Computed values

half-Heusler MgNiSb in F-43m, cubic by r2SCAN meta-GGA → net magnetic moment 0.00 μB per atom
rhombohedral BaTiO3 in R3m by r2SCAN meta-GGA → density 5.94 g/cm³, energy above competing phases -40 meV/atom, cohesive energy 6.44 eV/atom [experiment: BaTiO3 (phase not stated): density 6.02 g/cm³ (with 0.45 wt% Fe2O3)]
trigonal LiSrMgN₂ in P3m1, trigonal by r2SCAN+rVV10 → net magnetic moment 0.20 μB per atom
triclinic Li₃B₂Cl₉ in P-1, triclinic by r2SCAN+rVV10 → volume 21.4 Å³ per atom
Fe3Ni3Si2 in R3m by r2SCAN meta-GGA → volume 11.1 Å³ per atom
hexagonal Ba₂NiIrO₆ in P6₃mc, hexagonal by r2SCAN meta-GGA → net magnetic moment 0.00 μB per atom
tetragonal RbSr₂Br₅ in I4/mcm, tetragonal by r2SCAN+rVV10 → density 4.27 g/cm³, energy above competing phases 26 meV/atom, cohesive energy 3.84 eV/atom [experiment: RbSr2Br5 (P21/c): density 4.18 g/cm³ (single crystal, 2.5% Eu-doped)]
orthorhombic Ti₃NiB₂ in Pmmm, orthorhombic by DFT (PBE) → density 5.31 g/cm³, energy above competing phases 44 meV/atom, cohesive energy 6.17 eV/atom, states at Fermi level 0.73 per eV per atom
tetragonal EuNi₂As₂ in I4/mmm, tetragonal by DFT (PBE) → net magnetic moment 0.00 μB per atom
hexagonal Sc₂OS in P6₃/mmc, hexagonal by DFT (PBE) → density 4.00 g/cm³, cohesive energy 5.93 eV/atom, states at Fermi level 0.15 per eV per atom
orthorhombic NbCI in Pmmn, orthorhombic by r2SCAN+D3 → net magnetic moment 0.00 μB per atom
rhombohedral La₂Te₃ in R-3c, rhombohedral by r2SCAN+D4 → net magnetic moment 0.00 μB per atom